Simulation summary

When C40 NbSi2 is calculated with r2SCAN (remark: not checked against measurements), the resistivity–mean free path product for transport along a, constant-λ approximation is 20.2 ×10⁻¹⁶ Ω m², the c-axis ρ₀λ figure of merit in the constant-mean-free-path approximation is 20.1 ×10⁻¹⁶ Ω m² and the ρλ averaged over directions at constant λ is 20.2 ×10⁻¹⁶ Ω m².